With PBEsol, we obtain for Ge2Si3 in C2/m (-2% biaxial strain in the (001) plane) a strain energy of 9.423 meV atom⁻¹ and an avg. in-plane stress (+ = tension) of -3.626 GPa. With PBE, we obtain for tetragonal perovskite TiPbO3 (+3% uniaxial strain parallel to [100]) a strain energy of 4.462 meV atom⁻¹ and a σ_uniaxial (tensile > 0) of 3.421 GPa. Calculations on TiZrHf2O8 in C222 (+1.5% (001) biaxial strain) with PBEsol yield a strain energy of 3.397 meV atom⁻¹ and an avg. in-plane stress (+ = tension) of 2.731 GPa. Calculations on Mo2CrN3 in Cmc21 (-1.2% biaxial strain in the (001) plane) with PET-OMat-S (machine-learned potential) yield a strain energy of 3.242 meV atom⁻¹ and an avg. in-plane stress (+ = tension) of -4.882 GPa. With CHGNet 0.3.0 (machine-learned potential), we obtain for GaMg6LiO8 in P4/mmm (+2% uniaxial strain parallel to [110]) a strain energy of 2.159 meV atom⁻¹ and a σ_uniaxial (tensile > 0) of 3.643 GPa. With PET-OMAD-S (machine-learned potential), we obtain for AlRbO2 in Fd-3m (+0.8% (001) biaxial strain) a strain energy of 0.514 meV atom⁻¹ and an avg. in-plane stress (+ = tension) of 0.632 GPa. Calculations on Li2GeO3 in Cmc2_1 (+1% (010) biaxial strain) with PET-OMat-S+D3(BJ) (machine-learned potential) yield a strain energy of 0.969 meV atom⁻¹ and an avg. in-plane stress (+ = tension) of 1.467 GPa. With PET-OMAD-S (machine-learned potential), we obtain for ordered Cd0.5Zn0.5S in P3m1 (-1% (11-20) biaxial strain) a strain energy of 1.440 meV atom⁻¹ and an avg. in-plane stress (+ = tension) of -1.036 GPa.